DFT results

Formula, Space group, Method, Remark, Elastic stiffness coefficient c11 [GPa], Elastic stiffness coefficient c12 [GPa], Elastic stiffness coefficient c13 [GPa], Elastic stiffness coefficient c33 [GPa], Elastic stiffness coefficient c44 [GPa]
Lu3Ni2O6, I4/mmm, PET-OMat-S (machine-learned potential), -, 235.2, 59.24, 92.29, 250.3, -20.53
RhZnAl4, I41/amd, SevenNet-0 (machine-learned potential), -, 77.92, 81.32, 76.57, 121.4, 22.63
CdNi2Si2, I4/mmm, PET-OMat-S (machine-learned potential), -, 154.3, 85.47, 108.5, 189.6, -8.36
Ta2TiNi, P4mm, MACE-MPA-0 (machine-learned potential), -, 193.7, 117.0, 152.7, 160.4, 15.82
BaSrGa2Ge2, P4mm, SevenNet-0 (machine-learned potential), -, 28.97, 25.99, 17.59, 35.65, -3.06
LiZn2GaMg, I-4m2, PET-MAD-S 1.6 (machine-learned potential), doubtful: the cell is unstable against strain in DFT, 24.26, 74.63, 35.57, 102.6, 17.14
Sb, I4/mmm, PBEsol, doubtful: the cell is unstable against strain in DFT, 115.5, 37.37, 60.90, 59.69, -14.85
TlS3Cl, R3m, PBEsol, -, -44.85, 109.6, 7.81, 55.78, -0.89
HfSiCSn, R3m, PBEsol, doubtful: the cell is unstable against strain in DFT, 145.7, 82.33, 49.41, 285.0, -241.6
BaSb2O4, R-3m, SevenNet-0+D3(BJ) (machine-learned potential), doubtful: the cell is unstable against strain in DFT, 78.90, 85.22, 13.91, 60.20, -7.38
AgCuSn2, P4/mmm, PBEsol, -, 93.92, 74.45, 69.68, 109.9, -2.27
NaHgPS4, I-4, PET-MAD-S 1.6+D3(BJ) (machine-learned potential), doubtful: the cell is unstable against strain in DFT, 31.94, 27.62, 24.81, 28.28, -17.92
AgRbK2OI2, I4mm, PBEsol, -, 18.97, 2.70, 8.49, 35.34, -4.61
Ag2Zn3, R-3m, PET-MAD-S 1.6 (machine-learned potential), -, 154.1, 69.80, 50.57, 174.3, 17.68
LiBaTlSb2, I-4m2, MACE-MPA-0 (machine-learned potential), -, 42.63, 15.27, 17.62, 45.02, -1.01
KGaF4, P4/mmm, PET-MAD-S 1.6 (machine-learned potential), doubtful: the cell is unstable against strain in DFT, 170.8, 15.75, 21.29, 106.3, -9.74
IrWO5, I4mm, PBEsol, doubtful: the cell is unstable against strain in DFT, 315.8, 192.5, 55.33, 86.12, 6.44
Zr6MnIn2, P-62m, SevenNet-l3i5 (machine-learned potential), -, 140.6, 99.20, 91.77, 137.5, -5.23
LiYF4, P4/mmm, LDA, doubtful: the cell is unstable against strain in DFT, 190.4, 84.87, 29.42, 170.0, -34.94
Pt4Sb, I4/m, HSE06, doubtful: the cell is unstable against strain in DFT, 263.1, 255.0, 164.8, 237.8, 4.85
LaIrGe, P63/mmc, MACE-MPA-0 (machine-learned potential), -, 138.1, 139.0, 56.15, 85.81, 25.24
Mg2HgO3, P4/nmm, PBEsol, doubtful: the cell is unstable against strain in DFT, 243.9, 94.78, 63.58, 127.7, -36.28
Ca2SrI6, P-62m, WC, doubtful: the cell is unstable against strain in DFT, 15.69, 56.06, 23.10, 33.43, 16.01
Nb5Zn, P-62m, PET-MAD-S 1.6 (machine-learned potential), -, -897.9, 1216, 97.49, 215.4, 17.05